Calculated properties

hybrid DFT (HSE06) run on Al2TiBr8 (Pnnm) finished: calculated least direct gap = 3.05 eV
r2SCAN+rVV10 run on C18H48GeSi4 (R3, rhombohedral) finished: calculated least direct gap = 5.07 eV